Relaxed structures from a DFT study of Be on Zr's site in HfZrO4 (P21)

They can include metastable forms and reference structures, such as a clean host or a free molecule. Learned potentials proposed many of the starting structures, and made any amorphous part.

A periodic cell (BeHf16O64Zr15, charge +2), relaxed in r2SCAN with forces of up to 0.42 eV/Å left:
96
Lattice="-0.0046 0 10.5321 10.0993 0 5.2652 -0.0023 10.1551 5.266" pbc="T T T"
O 2.247 0.893 1.839
Be 0.303 2.346 2.281
O 0.07 1.474 3.649
O 5.289 1.275 3.917
O 0.202 6.409 3.891
O 0.065 3.954 4.228
O 2.84 0.856 4.469
O 2.85 5.839 4.543
O 7.944 0.731 4.552
Hf 3.924 2.45 5.276
Hf 1.237 0.022 5.416
Hf 1.167 5.115 5.455
O 7.189 3.247 5.935
O 2.237 3.329 5.912
O 2.285 8.531 6.044
O 9.899 1.272 6.416
O 4.9 1.232 6.516
O 4.868 6.329 6.474
O 4.862 3.785 6.738
O 2.26 0.794 7.127
O 7.238 0.73 7.194
O 7.206 5.74 7.189
O 2.194 5.871 7.201
Zr 1.2 2.559 7.734
Zr 6.276 2.561 7.765
Zr 6.295 7.564 7.764
Zr 1.198 7.663 7.753
Zr 8.933 0.023 8.058
Zr 3.857 5.104 8.103
Zr 8.972 5.072 8.117
Zr 4.004 10.135 8.121
O 7.925 3.281 8.627
O 7.967 8.357 8.624
O 2.847 3.302 8.735
O 2.894 8.399 8.664
O 0.178 1.296 9.067
O 5.264 1.258 9.144
O 0.211 6.38 9.179
O 5.201 6.356 9.152
O 5.276 3.816 9.343
O 0.229 8.965 9.33
O 0.169 3.824 9.397
O 5.268 8.894 9.366
O 2.858 0.738 9.785
O 7.916 0.727 9.841
O 7.865 5.899 9.822
O 2.822 5.814 9.894
Hf 4.016 2.48 10.307
Hf 8.945 2.557 10.361
Hf 3.885 7.624 10.385
Hf 8.958 7.643 10.37
Hf 1.143 0.038 10.623
Hf 6.257 5.093 10.709
Hf 6.299 10.145 10.727
Hf 1.116 5.081 10.751
O 7.229 3.302 11.245
O 2.196 3.022 11.261
O 2.248 8.422 11.272
O 7.3 8.379 11.271
O 9.977 1.275 11.658
O 4.873 1.244 11.76
O 4.873 6.368 11.763
O 9.904 6.378 11.768
O 9.967 8.914 11.919
O 4.779 3.804 11.956
O 9.942 3.813 12.037
O 4.911 8.874 11.96
O 7.237 0.773 12.456
O 2.16 5.722 12.477
O 7.205 5.789 12.473
O 2.037 2.332 12.587
Zr 6.219 2.568 12.995
Zr 1.198 7.621 13.017
Zr 6.291 7.646 13.029
Zr 8.922 0.007 13.287
Zr 3.942 5.246 13.309
Zr 3.885 10.117 13.347
Zr 8.923 5.119 13.368
O 7.853 3.323 13.921
O 2.917 8.288 13.895
O 7.984 8.321 13.908
O 5.285 6.362 14.425
O 4.913 3.794 14.585
O 0.229 8.917 14.577
O 5.255 8.881 14.646
O 7.903 5.835 15.136
Hf 8.893 2.55 15.617
Hf 8.96 7.642 15.646
Hf 3.888 7.626 15.686
Hf 6.222 5.063 15.992
Hf 6.28 10.125 15.993
O 7.303 8.371 16.544
O 9.914 6.334 17.028
O 9.961 8.887 17.197
O 9.905 3.723 17.284
O 4.934 8.856 17.263

A periodic cell (BeHf32O128Zr31, charge -2), relaxed in r2SCAN:
192
Lattice="10.1016 -10.1551 -0.0009 -10.1016 -10.1551 0.0009 -10.097 0 -10.5312" pbc="T T T"
Hf -13.961 -10.152 -10.359
Hf -8.925 -10.132 -10.36
Hf -3.865 -10.143 -10.353
Hf -13.971 -5.057 -10.36
Hf -8.92 -5.061 -10.356
Hf -8.951 -15.271 -10.312
Hf -13.958 -15.238 -10.349
Hf -19.048 -10.077 -10.318
O -2.904 -6.919 -9.863
O -7.851 -17.049 -9.781
O -2.846 -11.953 -9.838
O -12.932 -11.949 -9.831
O -7.886 -11.919 -9.834
O -12.935 -6.854 -9.825
O -7.897 -6.867 -9.83
O -7.864 -1.73 -9.798
O -15.318 -8.869 -9.354
O -0.289 -8.943 -9.382
O -10.431 -16.394 -9.292
O -5.241 -13.957 -9.338
O -10.254 -13.901 -9.331
O -10.292 -8.856 -9.323
O -5.264 -8.885 -9.34
O -10.288 -3.79 -9.332
O -5.236 -3.799 -9.335
O -5.205 -16.488 -9.142
O -15.3 -11.419 -9.114
O -10.278 -11.385 -9.133
O -5.226 -11.423 -9.117
O -0.151 -11.417 -9.108
O -10.275 -6.326 -9.115
O -5.244 -6.339 -9.125
O -7.868 -19.446 -8.628
O -12.977 -14.539 -8.608
O -7.93 -14.496 -8.614
O -2.887 -14.514 -8.608
O -2.909 -9.459 -8.601
O -12.978 -9.429 -8.614
O -7.947 -9.435 -8.605
O -7.937 -4.358 -8.608
Be -7.927 -17.864 -8.411
Zr -13.937 -12.705 -8.055
Zr -8.925 -12.662 -8.07
Zr -3.849 -12.671 -8.055
Zr -13.968 -7.599 -8.067
Zr -8.914 -7.591 -8.059
Zr -3.858 -7.621 -8.072
Zr -8.914 -2.518 -8.058
Zr -11.214 -15.291 -7.743
Zr -6.256 -15.245 -7.745
Zr -16.335 -10.148 -7.736
Zr -11.278 -10.122 -7.729
Zr -6.236 -10.146 -7.737
Zr -1.106 -10.048 -7.724
Zr -11.286 -5.055 -7.731
Zr -6.224 -5.061 -7.733
O -7.175 -17.144 -7.267
O -7.208 -11.981 -7.184
O -2.146 -11.971 -7.194
O -12.253 -11.949 -7.191
O -12.257 -6.896 -7.188
O -7.21 -6.895 -7.185
O -2.178 -6.919 -7.202
O -7.198 -1.82 -7.194
O -4.876 -13.964 -6.68
O -9.904 -13.916 -6.674
O -14.96 -8.893 -6.69
O -9.919 -8.861 -6.663
O -4.896 -8.878 -6.675
O -9.923 -3.801 -6.671
O -4.881 -3.801 -6.676
O -4.861 -16.503 -6.464
O -14.943 -11.426 -6.455
O -9.906 -11.392 -6.465
O -4.859 -11.42 -6.458
O 0.22 -11.426 -6.478
O 0.153 -8.906 -6.543
O -9.904 -6.329 -6.465
O -4.858 -6.335 -6.46
O 0.044 -6.22 -6.335
O -7.248 -14.515 -5.967
O -2.208 -14.48 -5.968
O -12.302 -9.393 -5.966
O -7.263 -9.403 -5.968
O -2.25 -9.394 -5.981
O -7.258 -4.322 -5.97
O -2.231 -4.276 -5.979
O 2.888 -9.463 -5.947
Hf -6.267 -17.784 -5.471
Hf -1.176 -12.668 -5.455
Hf -1.132 -7.614 -5.456
Hf -11.277 -12.686 -5.447
Hf -6.229 -12.7 -5.442
Hf -11.274 -7.598 -5.433
Hf -6.223 -7.604 -5.436
Hf -6.228 -2.52 -5.433
Hf -8.953 -15.224 -5.098
Hf -3.888 -15.23 -5.099
Hf -13.982 -10.139 -5.099
Hf -8.931 -10.142 -5.089
Hf -3.878 -10.147 -5.103
Hf 1.139 -10.098 -5.122
Hf -8.932 -5.058 -5.098
Hf -3.861 -5.064 -5.104
O -2.849 -17.018 -4.569
O 2.197 -11.957 -4.568
O -7.9 -11.948 -4.568
O -2.854 -11.949 -4.57
O -7.901 -6.861 -4.568
O -2.839 -6.851 -4.56
O 2.192 -6.874 -4.58
O -2.842 -1.777 -4.559
O -5.243 -13.951 -4.072
O -0.198 -13.941 -4.074
O -10.296 -8.863 -4.063
O -5.247 -8.872 -4.073
O 4.857 -8.865 -4.081
O -5.242 -3.789 -4.07
O -0.206 -3.787 -4.062
O -0.22 -8.854 -4
O -5.232 -16.486 -3.857
O -0.186 -16.483 -3.88
O -10.277 -11.404 -3.854
O -5.239 -11.422 -3.855
O -0.19 -11.395 -3.88
O 4.871 -11.407 -3.858
O -5.238 -6.333 -3.865
O -0.155 -6.326 -3.792
O -2.892 -19.586 -3.354
O -7.94 -14.501 -3.329
O -2.893 -14.517 -3.347
O 2.155 -14.516 -3.348
O -7.941 -9.441 -3.346
O -2.901 -9.447 -3.34
O 2.155 -9.427 -3.349
O -2.895 -4.36 -3.334
Zr -3.861 -17.748 -2.795
Zr -8.918 -12.667 -2.792
Zr -3.863 -12.677 -2.798
Zr 1.178 -12.668 -2.815
Zr -8.921 -7.59 -2.802
Zr -3.853 -7.589 -2.821
Zr 1.185 -7.593 -2.781
Zr -3.861 -2.514 -2.798
Zr -6.232 -15.207 -2.469
Zr -1.179 -15.216 -2.465
Zr -6.236 -10.138 -2.466
Zr -1.18 -10.124 -2.466
Zr 3.86 -10.132 -2.477
Zr -6.239 -5.052 -2.464
Zr -1.181 -5.052 -2.46
Zr -11.289 -10.125 -2.449
O -2.149 -17.041 -1.923
O -7.207 -11.978 -1.914
O -2.157 -11.973 -1.927
O 2.891 -11.982 -1.927
O -7.192 -6.903 -1.93
O -2.155 -6.899 -1.914
O 2.892 -6.881 -1.915
O -2.145 -1.83 -1.924
O 0.176 -13.95 -1.407
O -4.87 -13.946 -1.406
O -9.918 -8.861 -1.403
O -4.857 -8.875 -1.417
O 0.187 -8.866 -1.38
O 5.217 -8.867 -1.416
O -4.867 -3.793 -1.407
O 0.186 -3.784 -1.397
O 0.25 -16.494 -1.253
O -4.859 -16.482 -1.201
O -9.898 -11.389 -1.177
O -4.855 -11.409 -1.19
O 0.2 -11.403 -1.207
O 5.241 -11.411 -1.196
O -4.834 -6.328 -1.214
O 0.193 -6.325 -1.171
O -2.204 -14.475 -0.703
O 2.847 -14.5 -0.701
O -7.253 -9.389 -0.72
O -2.196 -9.399 -0.697
O 2.84 -9.394 -0.709
O 7.868 -9.418 -0.733
O -2.194 -4.319 -0.691
O 2.849 -4.312 -0.687
Hf -6.223 -12.674 -0.157
Hf -1.159 -12.687 -0.175
Hf 3.87 -12.695 -0.168
Hf -6.195 -7.61 -0.212
Hf -1.172 -7.596 -0.161
Hf 3.884 -7.601 -0.171
Hf -1.161 -2.509 -0.16
Hf -1.137 -17.743 -0.128

A periodic cell (BeHf32O128Zr31), relaxed in r2SCAN:
192
Lattice="10.1016 -10.1551 -0.0009 -10.1016 -10.1551 0.0009 -10.097 0 -10.5312" pbc="T T T"
Hf -13.972 -15.241 -10.352
Hf -19.009 -10.19 -10.361
Hf -13.974 -10.18 -10.359
Hf -3.867 -10.157 -10.36
Hf -8.935 -10.134 -10.372
Hf -13.959 -5.077 -10.36
Hf -8.99 -15.199 -10.324
Hf -8.928 -5.05 -10.349
O -7.988 -2.027 -9.973
O -12.953 -11.952 -9.835
O -2.873 -11.973 -9.85
O -7.906 -11.915 -9.845
O -12.97 -6.889 -9.831
O -7.908 -6.879 -9.844
O -2.856 -6.88 -9.847
O -7.825 -16.988 -9.735
O -10.167 -18.976 -9.323
O -5.261 -13.969 -9.333
O -10.32 -13.94 -9.332
O -15.37 -8.913 -9.305
O -10.302 -8.867 -9.345
O -5.254 -8.89 -9.34
O -10.313 -3.788 -9.32
O -5.249 -3.824 -9.34
O -0.252 -11.404 -9.191
O -10.294 -16.53 -9.098
O -5.247 -16.516 -9.117
O -15.342 -11.46 -9.149
O -10.297 -11.4 -9.149
O -5.23 -11.426 -9.118
O -5.246 -6.35 -9.121
O -10.304 -6.331 -9.116
O -12.998 -14.531 -8.611
O -2.898 -14.522 -8.616
O -7.949 -14.443 -8.648
O -18.103 -10.059 -8.577
O -13.006 -9.434 -8.608
O -7.954 -9.44 -8.612
O -2.87 -9.429 -8.63
O -7.968 -4.399 -8.584
O -7.896 -17.264 -8.268
Be -9.462 -17.909 -8.191
Zr -13.968 -12.714 -8.058
Zr -3.835 -12.669 -8.062
Zr -8.934 -12.641 -8.071
Zr -8.921 -7.589 -8.075
Zr -3.877 -7.604 -8.069
Zr -8.887 -2.45 -8.117
Zr -13.99 -7.628 -8.047
Zr -6.253 -15.152 -7.822
Zr -1.128 -10.071 -7.761
Zr -11.257 -15.244 -7.723
Zr -16.351 -10.214 -7.728
Zr -11.286 -10.128 -7.739
Zr -6.238 -10.144 -7.742
Zr -6.252 -5.065 -7.723
Zr -11.273 -5.022 -7.728
O -12.271 -11.953 -7.194
O -7.209 -11.983 -7.201
O -2.142 -11.959 -7.201
O -7.223 -6.915 -7.178
O -2.208 -6.89 -7.189
O -12.343 -6.846 -7.153
O -7.14 -1.974 -7.187
O 0.171 -8.682 -6.821
O -4.875 -13.983 -6.711
O -9.921 -13.896 -6.683
O -4.867 -8.892 -6.675
O -9.932 -8.845 -6.678
O -4.873 -3.816 -6.662
O -9.907 -3.744 -6.672
O -14.941 -8.876 -6.611
O -5.162 -16.526 -6.486
O -9.91 -11.376 -6.482
O -4.856 -11.433 -6.466
O 0.211 -11.333 -6.502
O -9.936 -6.311 -6.462
O -14.957 -11.429 -6.449
O -4.873 -6.349 -6.449
O 0.035 -6.194 -6.344
O -7.273 -14.519 -6.042
O -2.222 -14.457 -5.971
O -12.29 -9.406 -5.965
O -7.256 -9.411 -5.967
O -2.175 -9.42 -5.983
O 2.853 -9.359 -6.016
O -2.232 -4.283 -5.972
O -7.239 -4.381 -5.925
Hf -11.277 -12.679 -5.451
Hf -6.233 -12.704 -5.457
Hf -1.159 -12.649 -5.465
Hf -1.161 -7.582 -5.464
Hf -11.28 -7.601 -5.435
Hf -6.231 -7.612 -5.428
Hf -6.221 -2.562 -5.413
Hf -6.177 -17.878 -5.291
Hf -3.894 -15.258 -5.124
Hf -8.951 -15.202 -5.116
Hf -13.948 -10.177 -5.092
Hf -3.862 -10.153 -5.118
Hf -8.93 -10.138 -5.097
Hf 1.182 -10.095 -5.147
Hf -8.937 -5.061 -5.094
Hf -3.874 -5.073 -5.099
O 2.211 -6.866 -4.697
O -2.888 -17.046 -4.59
O -7.905 -11.955 -4.59
O -2.843 -11.946 -4.574
O 2.204 -11.908 -4.585
O -2.849 -6.856 -4.56
O -2.845 -1.796 -4.557
O -7.905 -6.87 -4.536
O -5.248 -13.984 -4.109
O -0.208 -13.936 -4.07
O -10.291 -8.861 -4.071
O -5.241 -8.89 -4.072
O -0.171 -8.863 -4.117
O -0.209 -3.787 -4.068
O 4.886 -8.919 -4.012
O -5.243 -3.818 -4.049
O -0.198 -16.485 -3.857
O -10.279 -11.405 -3.876
O -5.233 -11.434 -3.88
O -0.178 -11.392 -3.894
O -5.212 -16.53 -3.833
O 4.878 -11.432 -3.847
O -5.255 -6.355 -3.84
O -0.147 -6.336 -3.809
O -2.914 -14.551 -3.377
O -7.935 -14.518 -3.357
O -2.888 -9.437 -3.362
O 2.198 -9.408 -3.393
O -2.874 -19.594 -3.341
O 2.147 -14.505 -3.339
O -7.94 -9.441 -3.332
O -2.896 -4.374 -3.333
Zr -3.833 -17.767 -2.752
Zr -8.923 -12.679 -2.809
Zr -3.867 -12.692 -2.824
Zr 1.17 -12.663 -2.821
Zr -8.931 -7.599 -2.788
Zr -3.858 -7.598 -2.82
Zr 1.186 -7.599 -2.807
Zr -3.866 -2.543 -2.785
Zr -6.238 -15.232 -2.481
Zr -1.193 -15.202 -2.468
Zr -6.228 -10.163 -2.478
Zr -11.271 -10.138 -2.462
Zr -1.187 -10.138 -2.49
Zr -1.175 -5.066 -2.466
Zr 3.866 -10.164 -2.447
Zr -6.256 -5.067 -2.445
O -7.19 -11.996 -1.959
O 2.905 -6.926 -1.964
O -2.137 -17.048 -1.922
O -2.158 -11.987 -1.946
O 2.881 -11.989 -1.927
O -2.158 -6.909 -1.92
O -2.165 -1.82 -1.922
O -7.25 -6.896 -1.818
O -4.872 -13.967 -1.429
O 0.171 -13.94 -1.401
O -9.926 -8.865 -1.409
O -4.86 -8.884 -1.398
O 0.174 -8.867 -1.438
O 5.239 -8.894 -1.393
O -4.89 -3.812 -1.392
O 0.183 -3.799 -1.404
O -4.855 -16.506 -1.19
O 0.203 -16.481 -1.179
O -9.904 -11.415 -1.235
O -4.846 -11.425 -1.219
O 0.191 -11.401 -1.222
O 5.229 -11.428 -1.188
O -4.843 -6.348 -1.202
O 0.195 -6.335 -1.175
O -2.217 -14.474 -0.716
O 2.817 -14.491 -0.69
O -7.237 -9.419 -0.676
O -2.202 -9.428 -0.704
O 2.835 -9.403 -0.716
O 7.915 -9.41 -0.688
O 2.871 -4.401 -0.714
O -2.207 -4.34 -0.699
Hf -6.219 -12.734 -0.196
Hf -1.185 -12.671 -0.188
Hf 3.852 -12.693 -0.166
Hf -6.146 -7.652 -0.185
Hf -1.185 -7.604 -0.173
Hf 3.873 -7.61 -0.171
Hf -1.17 -2.523 -0.175
Hf -1.144 -17.758 -0.139

A periodic cell (BeHf32O128Zr31, charge +2), relaxed in r2SCAN:
192
Lattice="10.1016 -10.1551 -0.0009 -10.1016 -10.1551 0.0009 -10.097 0 -10.5312" pbc="T T T"
Hf -3.87 -10.164 -10.358
Hf -8.929 -10.148 -10.37
Hf -13.964 -5.09 -10.36
Hf -8.927 -5.067 -10.35
Hf -13.949 -15.273 -10.349
Hf -8.977 -15.221 -10.324
Hf -13.941 -10.18 -10.345
O -7.846 -17.024 -9.763
O -12.931 -11.967 -9.835
O -2.868 -11.976 -9.835
O -7.895 -11.929 -9.832
O -12.971 -6.908 -9.819
O -7.891 -6.85 -9.825
O -2.868 -6.903 -9.843
O -7.823 -1.612 -9.761
O -10.131 -18.993 -9.345
O -10.308 -13.964 -9.327
O -5.256 -13.976 -9.32
O -15.393 -8.947 -9.272
O -10.295 -8.877 -9.346
O -5.253 -8.901 -9.336
O -10.28 -3.782 -9.309
O -5.21 -3.846 -9.345
O -0.211 -11.413 -9.21
O -10.3 -16.565 -9.084
O -5.254 -16.528 -9.116
O -15.291 -11.497 -9.133
O -10.282 -11.416 -9.143
O -5.223 -11.435 -9.113
O -5.243 -6.362 -9.113
O -10.298 -6.333 -9.109
O -17.982 -10.579 -8.863
O -12.977 -14.564 -8.609
O -7.949 -14.492 -8.627
O -2.895 -14.534 -8.615
O -13.005 -9.445 -8.597
O -7.941 -9.437 -8.62
O -2.863 -9.43 -8.633
O -7.927 -4.297 -8.62
O -7.909 -17.42 -8.325
Be -9.513 -17.874 -8.209
Zr -13.905 -12.773 -8.051
Zr -8.922 -12.664 -8.065
Zr -3.838 -12.68 -8.054
Zr -13.987 -7.631 -8.053
Zr -8.919 -7.602 -8.066
Zr -3.885 -7.614 -8.053
Zr -8.948 -2.496 -8.006
Zr -6.236 -15.154 -7.806
Zr -1.154 -10.103 -7.766
Zr -11.238 -15.261 -7.707
Zr -6.238 -10.157 -7.737
Zr -11.268 -10.143 -7.736
Zr -11.294 -5.05 -7.72
Zr -6.25 -5.07 -7.725
Zr -16.178 -10.279 -7.644
O -12.248 -11.968 -7.188
O -7.204 -11.995 -7.186
O -2.121 -11.987 -7.203
O -7.232 -6.9 -7.17
O -2.21 -6.9 -7.181
O -12.354 -6.852 -7.143
O -7.132 -1.977 -7.146
O 0.153 -8.718 -6.854
O -4.862 -14.002 -6.696
O -9.911 -13.916 -6.669
O -9.928 -8.857 -6.679
O -4.868 -8.903 -6.665
O -9.917 -3.768 -6.654
O -4.875 -3.831 -6.661
O -14.91 -8.913 -6.591
O -5.18 -16.562 -6.484
O -9.893 -11.392 -6.477
O -4.848 -11.448 -6.456
O 0.221 -11.358 -6.496
O -9.941 -6.325 -6.455
O -14.928 -11.448 -6.448
O -4.874 -6.359 -6.447
O 0.051 -6.228 -6.349
O 2.814 -9.37 -6.167
O -7.266 -14.521 -6.028
O -2.223 -14.472 -5.959
O -12.275 -9.424 -5.959
O -7.257 -9.412 -5.967
O -2.18 -9.446 -5.982
O -2.231 -4.289 -5.974
O -7.253 -4.387 -5.931
Hf -1.165 -7.608 -5.468
Hf -11.261 -12.694 -5.444
Hf -6.227 -12.719 -5.445
Hf -1.173 -12.669 -5.441
Hf -11.28 -7.614 -5.429
Hf -6.226 -7.621 -5.425
Hf -6.228 -2.596 -5.391
Hf -6.2 -17.904 -5.296
Hf -3.898 -15.277 -5.115
Hf -8.948 -15.22 -5.118
Hf -13.917 -10.184 -5.066
Hf -3.872 -10.155 -5.108
Hf -8.924 -10.147 -5.095
Hf 1.189 -10.111 -5.139
Hf -8.938 -5.082 -5.079
Hf -3.865 -5.096 -5.093
O 2.211 -6.877 -4.702
O -2.896 -17.062 -4.583
O -7.88 -11.957 -4.552
O -2.847 -11.953 -4.573
O 2.214 -11.903 -4.57
O -2.846 -6.879 -4.555
O -7.905 -6.879 -4.531
O -2.824 -1.795 -4.542
O -5.245 -13.997 -4.093
O -0.205 -13.948 -4.061
O -10.292 -8.878 -4.08
O -5.248 -8.901 -4.059
O -0.16 -8.88 -4.123
O -0.199 -3.803 -4.059
O 4.883 -8.933 -4.022
O -5.236 -3.842 -4.042
O -0.2 -16.498 -3.851
O 4.886 -11.45 -3.852
O -10.268 -11.426 -3.875
O -5.237 -11.446 -3.853
O -0.17 -11.402 -3.896
O -5.236 -16.539 -3.833
O -5.251 -6.371 -3.837
O -0.146 -6.352 -3.808
O 2.25 -9.377 -3.456
O -2.914 -14.564 -3.374
O -7.928 -14.525 -3.351
O -2.889 -9.452 -3.354
O -2.889 -19.59 -3.334
O 2.156 -14.513 -3.339
O -7.943 -9.446 -3.323
O -2.888 -4.389 -3.329
Zr -3.857 -17.757 -2.755
Zr -8.908 -12.705 -2.814
Zr -3.838 -12.7 -2.839
Zr 1.175 -12.678 -2.81
Zr -8.918 -7.594 -2.803
Zr -3.857 -7.612 -2.811
Zr 1.186 -7.606 -2.808
Zr -3.869 -2.566 -2.782
Zr -6.243 -15.234 -2.471
Zr -1.188 -15.211 -2.461
Zr -11.311 -10.17 -2.508
Zr -6.237 -10.166 -2.469
Zr -1.182 -10.151 -2.491
Zr -1.17 -5.081 -2.461
Zr 3.876 -10.177 -2.447
Zr -6.248 -5.081 -2.437
O -2.159 -17.049 -1.909
O -2.137 -12.005 -1.948
O 2.885 -11.991 -1.921
O -2.159 -6.918 -1.912
O 2.885 -6.892 -1.938
O -2.168 -1.841 -1.919
O -7.228 -11.971 -1.842
O -7.247 -6.892 -1.819
O -9.974 -8.865 -1.458
O -4.859 -13.963 -1.416
O 0.182 -13.957 -1.397
O -4.876 -8.906 -1.377
O 0.181 -8.879 -1.447
O 5.24 -8.896 -1.393
O -4.882 -3.825 -1.381
O 0.185 -3.805 -1.391
O -4.871 -16.503 -1.186
O 0.193 -16.5 -1.174
O -9.917 -11.437 -1.25
O -4.811 -11.432 -1.219
O 0.202 -11.413 -1.22
O 5.236 -11.435 -1.189
O -4.841 -6.364 -1.196
O 0.196 -6.345 -1.172
O -2.206 -14.49 -0.711
O 2.822 -14.499 -0.68
O -7.296 -9.377 -0.678
O -2.194 -9.435 -0.702
O 2.828 -9.399 -0.736
O 7.93 -9.439 -0.685
O -2.2 -4.355 -0.684
O 2.841 -4.284 -0.695
Hf -6.076 -12.74 -0.214
Hf -1.161 -12.688 -0.184
Hf 3.859 -12.702 -0.163
Hf -6.152 -7.66 -0.177
Hf -1.179 -7.613 -0.174
Hf 3.872 -7.62 -0.16
Hf -1.193 -2.547 -0.166
Hf -1.179 -17.756 -0.149
Hf -9.06 -10.094 -0.017

A periodic cell (BeHf32O128Zr31, charge -1, atomic moments summing to 0.9 μB), relaxed in r2SCAN:
192
Lattice="10.1016 -10.1551 -0.0009 -10.1016 -10.1551 0.0009 -10.097 0 -10.5312" pbc="T T T"
Hf -13.969 -10.172 -10.359
Hf -3.865 -10.162 -10.35
Hf -8.922 -10.142 -10.361
Hf -8.902 -15.273 -10.259
Hf -13.963 -15.235 -10.339
Hf -19.019 -10.17 -10.329
Hf -13.957 -5.08 -10.336
Hf -8.914 -5.068 -10.343
O -7.954 -1.975 -9.917
O -12.945 -11.96 -9.83
O -2.858 -11.962 -9.84
O -7.894 -11.904 -9.827
O -12.922 -6.883 -9.818
O -7.89 -6.885 -9.83
O -2.779 -6.831 -9.793
O -7.638 -16.816 -9.739
O -0.255 -8.996 -9.42
O -10.315 -13.986 -9.325
O -5.252 -13.982 -9.341
O -15.343 -8.902 -9.317
O -10.291 -8.88 -9.329
O -5.242 -8.887 -9.335
O -10.296 -3.82 -9.321
O -5.242 -3.823 -9.326
O -5.138 -16.511 -9.063
O -15.335 -11.451 -9.144
O -0.208 -11.465 -9.134
O -10.292 -11.419 -9.134
O -5.226 -11.431 -9.103
O -5.21 -6.356 -9.11
O -10.273 -6.346 -9.101
O -10.094 -16.579 -8.898
O -12.99 -14.518 -8.595
O -2.872 -14.512 -8.606
O -7.917 -14.377 -8.613
O -18.061 -9.862 -8.604
O -12.986 -9.454 -8.61
O -7.942 -9.44 -8.601
O -2.878 -9.434 -8.612
O -7.951 -4.412 -8.578
Zr -13.965 -12.696 -8.056
Zr -8.927 -12.642 -8.054
Zr -8.907 -7.599 -8.056
Zr -3.85 -7.615 -8.05
Zr -8.891 -2.502 -8.09
Zr -3.839 -12.685 -8.045
Zr -13.946 -7.632 -8.032
Zr -6.294 -15.248 -7.799
Zr -1.08 -10.044 -7.772
Zr -11.259 -15.246 -7.742
Zr -16.357 -10.193 -7.74
Zr -11.279 -10.138 -7.727
Zr -6.228 -10.143 -7.728
Zr -6.23 -5.072 -7.714
Zr -11.266 -5.04 -7.72
Be -9.255 -17.391 -7.491
O -7.599 -17.026 -7.33
O -12.261 -11.969 -7.183
O -2.146 -11.954 -7.191
O -7.224 -11.949 -7.169
O -12.281 -6.867 -7.157
O -7.2 -6.917 -7.176
O -2.184 -6.893 -7.157
O -7.153 -1.938 -7.193
O -4.892 -13.986 -6.702
O -9.917 -13.928 -6.669
O -14.964 -8.88 -6.654
O -9.922 -8.862 -6.667
O -4.857 -8.888 -6.663
O 0.228 -8.68 -6.746
O -9.907 -3.762 -6.662
O -4.86 -3.815 -6.656
O -14.944 -11.434 -6.451
O -9.915 -11.393 -6.458
O -4.851 -11.43 -6.454
O 0.214 -11.336 -6.491
O -5.008 -16.52 -6.448
O -9.912 -6.321 -6.439
O -4.858 -6.347 -6.438
O 0.115 -6.262 -6.348
O -7.261 -14.498 -5.988
O -2.218 -14.459 -5.968
O -12.306 -9.392 -5.973
O -7.249 -9.402 -5.957
O -2.165 -9.404 -5.975
O 2.881 -9.436 -5.962
O -2.203 -4.315 -5.953
O -7.235 -4.368 -5.934
Hf -6.225 -12.702 -5.45
Hf -1.161 -12.65 -5.461
Hf -6.222 -17.838 -5.4
Hf -11.281 -12.688 -5.434
Hf -11.268 -7.604 -5.419
Hf -6.223 -7.609 -5.415
Hf -1.184 -7.607 -5.416
Hf -6.223 -2.546 -5.418
Hf -8.928 -15.185 -5.075
Hf -3.896 -15.245 -5.115
Hf -13.975 -10.155 -5.099
Hf -3.854 -10.15 -5.105
Hf -8.921 -10.146 -5.088
Hf 1.179 -10.103 -5.128
Hf -8.926 -5.062 -5.075
Hf -3.87 -5.067 -5.085
O -2.854 -17.026 -4.572
O -7.9 -11.957 -4.564
O -2.837 -11.94 -4.56
O 2.2 -11.929 -4.577
O 2.209 -6.862 -4.632
O -2.843 -1.786 -4.554
O -7.897 -6.872 -4.541
O -2.854 -6.855 -4.539
O -5.239 -13.964 -4.086
O -0.202 -13.944 -4.071
O -10.29 -8.873 -4.07
O -5.233 -8.882 -4.064
O -0.181 -8.864 -4.075
O 4.858 -8.878 -4.061
O -5.239 -3.802 -4.049
O -0.198 -3.783 -4.049
O -10.277 -11.408 -3.857
O -5.224 -11.42 -3.864
O -0.175 -11.399 -3.878
O 4.877 -11.413 -3.851
O -5.214 -16.511 -3.836
O -0.17 -16.491 -3.82
O -5.241 -6.341 -3.829
O -0.155 -6.329 -3.803
O -2.89 -19.593 -3.357
O -2.899 -14.535 -3.352
O -2.876 -9.43 -3.356
O 2.173 -9.419 -3.361
O -7.93 -14.514 -3.331
O 2.162 -14.506 -3.338
O -7.934 -9.439 -3.336
O -2.887 -4.361 -3.327
Zr -3.836 -17.76 -2.768
Zr -8.923 -12.667 -2.782
Zr -3.86 -12.688 -2.807
Zr 1.173 -12.677 -2.799
Zr -8.914 -7.609 -2.769
Zr -3.865 -7.598 -2.788
Zr 1.186 -7.601 -2.785
Zr -3.868 -2.526 -2.782
Zr -6.222 -15.231 -2.47
Zr -11.288 -10.138 -2.457
Zr -6.224 -10.149 -2.459
Zr -1.18 -10.143 -2.472
Zr 3.862 -10.149 -2.459
Zr -1.193 -15.218 -2.442
Zr -6.246 -5.056 -2.433
Zr -1.179 -5.061 -2.447
O -2.143 -17.055 -1.905
O -7.196 -11.981 -1.931
O -2.155 -11.98 -1.925
O 2.886 -11.972 -1.922
O -7.229 -6.888 -1.867
O -2.154 -6.905 -1.91
O 2.905 -6.914 -1.94
O -2.162 -1.827 -1.912
O -4.868 -13.964 -1.413
O 0.165 -13.95 -1.406
O -9.932 -8.872 -1.427
O -4.849 -8.895 -1.404
O 0.184 -8.874 -1.416
O 5.222 -8.884 -1.408
O -4.871 -3.804 -1.393
O 0.192 -3.802 -1.392
O -4.842 -16.504 -1.175
O -9.916 -11.417 -1.206
O -4.848 -11.425 -1.205
O 0.197 -11.409 -1.202
O 5.233 -11.421 -1.184
O -4.849 -6.344 -1.17
O 0.202 -6.34 -1.169
O 0.2 -16.499 -1.095
O -2.221 -14.47 -0.701
O 2.816 -14.449 -0.704
O -7.259 -9.377 -0.693
O -2.196 -9.421 -0.699
O 2.84 -9.398 -0.704
O 7.863 -9.391 -0.728
O 2.875 -4.385 -0.697
O -2.196 -4.338 -0.687
Hf -6.216 -12.723 -0.178
Hf -1.166 -12.696 -0.175
Hf 3.862 -12.696 -0.154
Hf -1.168 -7.612 -0.16
Hf 3.884 -7.615 -0.166
Hf -1.165 -2.532 -0.153
Hf -1.124 -17.803 -0.101
Hf -6.183 -7.629 -0.142
